Q: What does B3LYP-D4/C-PCM give for the attack of HF(aq) that breaks the Si–N bond of Si(NH2)3-NHSi(NH2)3 (a cluster representing silicon nitride) (3 additional explicit water molecules, 1 M etchant, associative mechanism) (remark: this method missed its lab check; probably overstates the barrier, as another protonated group would leave first; ωB97M-V's Si-N barriers are far below those from measured etch rates)?
A: The free energy difference at 25 °C between the two points that fix the ωB97M-V barrier (upper minus lower) is 49.3 kJ/mol.

Q: What does ωB97X-D3(BJ) give for gaseous IrO2H⁻ (doublet, anion of: hydridodioxoiridium)?
A: The central atom–ligand distance d(Ir–O) is 1.734 Å, the distance between the iridium and hydrogen atoms is 1.603 Å, the H–Ir–O angle is 112 ° and the θ(O–Ir–O) is 135 °.

Task: estimate the r²SCAN+rVV10//rev-vdW-DF2 result for the reaction 3 Mo(PF3)6(g) + SiH4(g) → Mo3Si(s) + 18 PF3(g) + 2 H2(g) (remark: this method missed its lab check, putting depositions too far uphill).
Answer: E_elec(products) − E_elec(reactants) 11.56 eV, thermodynamic driving force as ΔG of reaction at 200 °C, each gas at 1 bar -2.13 eV, thermodynamic driving force as ΔG of reaction at 300 °C, each gas at 1 bar -4.70 eV and thermodynamic driving force as ΔG of reaction at 400 °C, each gas at 1 bar -7.23 eV

Task: estimate the TASK result for an O vacancy with added N near the interface of amorphous HfO2 on amorphous In3GaZn2O8 (6.4 Å into the amorphous In3GaZn2O8 from interface 1) (remark: one site in one model; a metastable level in HSE06; the glass itself may hold the carrier; the same calculation in HSE06 missed its lab check).
Answer: (0/-1) charge transition level above the VBM of amorphous In3GaZn2O8 0.81 eV